Computed values

Formula	Space group	Case	Theory	Remark	Surface energy [J/m²]
Sn2BaTe3(110) surface	Pmc2_1, #26	8.2 Å thick film	PET-MAD-S 1.6 (machine-learned potential)	-	0.33
Ga2Pd2ScLa(10-10) surface	P-3m1, #164	15.4 Å thick film	r²SCAN+SOC	-	1.54
PdNb2Zr2(101) surface	I4/mmm, #139	13.1 Å thick film	MACE-MPA-0 (machine-learned potential)	-	2.00
Ga2InAs2Sb(100) surface	I-4m2, #119	8.4 Å thick film	r²SCAN+SOC	doubtful: it includes the strain energy of another functional's geometry	0.58
Zn5Pd6Hf(010) surface	Cmmm, #65	12.0 Å thick film	GGA-PBEsol	-	1.63
Pd3Pt2Fe4(100) surface	C2/m, #12	8.0 Å thick film	LDA	doubtful: it includes the strain energy of another functional's geometry	2.49
IrNb8(100) surface	I4/mmm, #139	19.4 Å thick film	MS1	doubtful: it includes the strain energy of another functional's geometry	2.87
PbMgF6(11-20) surface	R-3, #148	13.3 Å thick film	LDA	doubtful: it includes the strain energy of another functional's geometry	0.77
La2AsSb	P63/mmc	(11-20) surface, 11.0 Å film	MACE-MPA-0 (machine-learned potential)	-	0.85
NiIrCaP2(100) surface	I-4m2, #119	9.9 Å thick film	r²SCAN+rVV10	-	1.29
RbLi2F3	I4/mmm	(100) surface, 5.8 Å film	GGA-PBEsol	-	0.42
RuTa2(101) surface	P4/mmm, #123	12.1 Å thick film	HISS+SOC	doubtful: it includes the strain energy of another functional's geometry	3.27
GaNi4Fe3(100) surface	I4/mmm, #139	8.8 Å thick film	GGA-PBEsol	-	2.45
TiBaO3(001) surface	C2/m, #12	12.1 Å thick film	r²SCAN	-	0.73
Pb5S3SeTe	Imm2	(100) surface, 4.3 Å film	r²SCAN	-	0.21
NiBaF6(11-20) surface	R-3m, #166	11.0 Å thick film	GGA-PBEsol	-	0.22